Computed values

Calculations on ion-pair production in the gas phase (e + CHF2OCH3 → CH3OCHF⁺ + F⁻ + e) (parent molecule: difluoromethyl methyl ether) with r2SCAN-D4//ωB97X-D3(BJ) (remark: not checked against measurements) yield a 0 K thermochemical threshold energy of 8.84 eV.

Calculations on the reaction GeF2(NH2)2(g) + e⁻ → GeF2(NH2)⁻(g) + NH2(g) with ωB97M-V//ωB97X-D3(BJ) (remark: not checked against measurements) yield a 0 K thermochemical threshold energy of 0.94 eV.

With CCSD(T)//ωB97X-D3(BJ), we obtain for the reaction MgCl(SH)(g) + e⁻ → MgCl(g) + SH⁺(g) + 2e⁻ (remark: not checked against measurements) a 0 K thermochemical threshold energy of 13.89 eV.

Calculations on dissociative electron ionisation of isolated Ir(OAc)3 (products: Ir(OAc)2, rearranged OAc⁺, 2 e⁻) with r2SCAN-D4//ωB97X-D3(BJ) (remark: not checked against measurements) yield a 0 K thermochemical threshold energy of 11.27 eV.

Calculations on the gas-phase dissociative ionization e⁻ + SiPhCl3 → SiCl3 + Ph⁺ + 2 e⁻ with B2GP-PLYP-D3(BJ)//ωB97X-D3(BJ) (remark: not checked against measurements) yield a 0 K thermochemical threshold energy of 12.59 eV.

With ωB97M-V//ωB97X-D3(BJ), we obtain for the gas-phase dissociative electron attachment e⁻ + Hdmae → CH2NMe2⁻ + CH2OH (parent molecule: 2-dimethylaminoethanol) (remark: not checked against measurements) a 0 K thermochemical threshold energy of 3.67 eV.

With ωB97M-V//ωB97X-D3(BJ), we obtain for the gas-phase reaction e + SiOCl → SiO + Cl⁺ + 2e (remark: not checked against measurements) a 0 K thermochemical threshold energy of 14.75 eV.

With r2SCAN-D4//ωB97X-D3(BJ), we obtain for e + Se(OH) → Se+ + OH- + e (ion-pair production, gas phase) (remark: not checked against measurements) a 0 K thermochemical threshold energy of 11.02 eV.

With r2SCAN-D4//ωB97X-D3(BJ), we obtain for the gas-phase dissociative ionization e⁻ + Ru(allyl)Cl(CO)2 → RuCl(CO)2 + allyl⁺ + 2 e⁻ (remark: not checked against measurements) a 0 K thermochemical threshold energy of 10.42 eV.

Calculations on the Si(GeH3)F2 + F⁻ channel of DEA to gaseous Si(GeH3)F3 with ωB97M-V//ωB97X-D3(BJ) (remark: not checked against measurements) yield a 0 K thermochemical threshold energy of 3.47 eV.

Calculations on the NbBr4 + Br⁻ channel of DEA to gaseous NbBr5 with PBE0-D3(BJ)//ωB97X-D3(BJ) (remark: not checked against measurements) yield a 0 K thermochemical threshold energy of -1.07 eV.

Calculations on the gas-phase dissociative ionization e⁻ + As(SiMe3)Cl2 → AsCl2 + SiMe3⁺ + 2 e⁻ with CCSD(T)//ωB97X-D3(BJ) (remark: not checked against measurements) yield a 0 K thermochemical threshold energy of 9.01 eV.

With PBE0-D3(BJ)//ωB97X-D3(BJ), we obtain for the gas-phase dissociative ionization e⁻ + AlH(OtBu) → Al(OtBu)⁺ + H + 2 e⁻ (remark: not checked against measurements) a 0 K thermochemical threshold energy of 9.88 eV.

With ωB97M-V//ωB97X-D3(BJ), we obtain for the gas-phase dissociative electron attachment e⁻ + MgMe(OH) → MgMe⁻ + OH (remark: not checked against measurements) a 0 K thermochemical threshold energy of 3.91 eV.

Calculations on the gas-phase dissociative electron attachment e⁻ + Mo(NtBu)Br2 → MoBr2 + NtBu⁻ with ωB97M-V//ωB97X-D3(BJ) (remark: not checked against measurements) yield a 0 K thermochemical threshold energy of 4.51 eV.

Calculations on the reaction W(CO)5(g) + e⁻ → W(CO)4⁻(g) + CO(g) with ωB97M-V//ωB97X-D3(BJ) (remark: not checked against measurements) yield a 0 K thermochemical threshold energy of -0.03 eV.

With r2SCAN-D4//ωB97X-D3(BJ), we obtain for the gas-phase ion-pair formation e⁻ + In(OiPr)3 → In(OiPr)2⁻ + OiPr⁺ (rearranged) + e⁻ (remark: not checked against measurements) a 0 K thermochemical threshold energy of 6.06 eV.

With r2SCAN-D4//ωB97X-D3(BJ), we obtain for the gas-phase dissociative ionization e⁻ + AlH(nBu) → Al(nBu) + H⁺ + 2 e⁻ (remark: not checked against measurements) a 0 K thermochemical threshold energy of 15.90 eV.

With r2SCAN-D4//ωB97X-D3(BJ), we obtain for the Mg(OH) + F⁻ channel of DEA to gaseous MgF(OH) (remark: not checked against measurements) a 0 K thermochemical threshold energy of 2.62 eV.

Calculations on the gas-phase ion-pair formation e⁻ + N2F2 → NF⁺ + NF⁻ + e⁻ (parent molecule: difluorodiazene) with r2SCAN-D4//ωB97X-D3(BJ) (remark: not checked against measurements) yield a 0 K thermochemical threshold energy of 16.04 eV.

Calculations on the gas-phase dissociative electron attachment e⁻ + ZnMe(CF3) → Zn(CF3) + CH3⁻ with CCSD(T)//ωB97X-D3(BJ) (remark: not checked against measurements) yield a 0 K thermochemical threshold energy of 3.21 eV.

With r2SCAN-D4//ωB97X-D3(BJ), we obtain for the gas-phase ion-pair formation e⁻ + BHMeCl → BHCl⁺ + CH3⁻ + e⁻ (remark: not checked against measurements) a 0 K thermochemical threshold energy of 12.08 eV.

With PBE0-D3(BJ)//ωB97X-D3(BJ), we obtain for the gas-phase dissociative ionization e⁻ + InH2(SMe) → InH(SMe)⁺ + H + 2 e⁻ (remark: not checked against measurements) a 0 K thermochemical threshold energy of 9.56 eV.

With ωB97M-V//ωB97X-D3(BJ), we obtain for the gas-phase dissociative electron attachment e⁻ + GaEt → Ga + C2H5⁻ (remark: not checked against measurements) a 0 K thermochemical threshold energy of 2.64 eV.